Computed values

Formula	Space group	Theory	Remark	Result
Pb<sub>3</sub>Zr	Pm-3m	DFT (PBE)	-	calculated band gap 0.00 eV
MgSrKF<sub>5</sub>	P4/nmm	hybrid DFT (HSE06)	-	calculated band gap 8.55 eV
Ta4Co2Cu3Al3	Amm2	DFT (PBE)	-	magnetic moment 0.00 μB/atom
Fe<sub>5</sub>Ti<sub>3</sub>Si<sub>2</sub>	P4/mbm	DFT (r2SCAN)	the magnetic order is undecided	largest atomic moment 1.85 μB; magnetisation 0.33 T; size of the spin polarisation at Fermi level 51 %; lead of parallel spins over the best other order 0.0 meV per magnetic atom
AgNaCl<sub>3</sub>	Cc	HSEsol	-	volume 24.1 Å³/atom
Os<sub>2</sub>ScO<sub>6</sub>	P4<sub>2</sub>/mnm	DFT (r2SCAN)	-	density 8.61 g/cm³; energy above competing phases -15 meV/atom; cohesive energy 6.00 eV/atom; states at Fermi level 0.23 per eV per atom
alpha-MnAs	P6<sub>3</sub>/mmc	DFT (r2SCAN)	-	shear modulus 45 GPa; Young's modulus 110 GPa
Mn<sub>2</sub>NaO<sub>4</sub>	P4<sub>1</sub>22	DFT (r2SCAN)	-	density 4.25 g/cm³; cohesive energy 4.72 eV/atom
SrAl2O4	Pnma	DFT (r2SCAN)	-	density 4.80 g/cm³; energy above competing phases 162 meV/atom; cohesive energy 6.07 eV/atom
Fe<sub>4</sub>NaKO<sub>7</sub>	P6<sub>3</sub>mc	DFT (r2SCAN)	-	largest atomic moment 3.50 μB; magnetisation 0.00 T; lead of parallel spins over the best other order -392 meV per magnetic atom
CsPO<sub>3</sub>	P2<sub>1</sub>	r2SCAN+rVV10	-	magnetic moment 0.00 μB/atom
ordered Mg<sub>0.5</sub>Zn<sub>0.5</sub>O	I4<sub>1</sub>/amd	DFT (PBE)	-	bulk modulus 157 GPa